Simulation summary

[PBEsol] FeCo3Zn4 (P4/mmm): total magnetic moment per atom = 0.7 Bohr magnetons per atom
[LDA] MnNaSb2 (P4/nmm, #129) (remark: doubtful: it relaxed to a cell whose proportions differ from the given one's by over 8%): total magnetic moment per atom = 0.0 Bohr magnetons per atom
[PBEsol] BiMnO3 (Pm-3m, #221): total magnetic moment per atom = 0.7 Bohr magnetons per atom; vs experiment: BiMnO3 (phase not stated): saturation moment per atom = 0.72 μB (bulk, low temperature, per perovskite unit cell)
[HSE06] CuINi2O6 (R3, #146) (remark: doubtful: the cells may be in different spin or electronic states, so their differences needn't come from the stated change): total magnetic moment per atom = 0.2 Bohr magnetons per atom
[PBEsol] Hf2O8TiV (Imm2, #44): total magnetic moment per atom = 0.1 Bohr magnetons per atom
[HSE06] LuFeSi (P-62m) (remark: doubtful: the cell isn't fully relaxed): total magnetic moment per atom = 1.0 Bohr magnetons per atom
[r2SCAN] GeCu2O4 (C2/c), -1.5% biaxial strain in the (110) plane: total magnetic moment per atom = 0.0 Bohr magnetons per atom
[rSCAN] Co5Pt4 (I4/mmm, #139): total magnetic moment per atom = 1.3 Bohr magnetons per atom
[PBEsol] Cu4Fe3 (R3, #146): total magnetic moment per atom = 1.0 Bohr magnetons per atom
[PBE+U] B6Eu2Re3 (C2/c, #15): total magnetic moment per atom = 0.0 Bohr magnetons per atom
[HSE06] Se8SnTa2V (P3m1, #156), -3% uniaxial strain along [11-20], other dimensions held: total magnetic moment per atom = 0.1 Bohr magnetons per atom
[PBEsol] Au2Si2U (P4/nmm, #129) (remark: not the ground state): total magnetic moment per atom = 0.5 Bohr magnetons per atom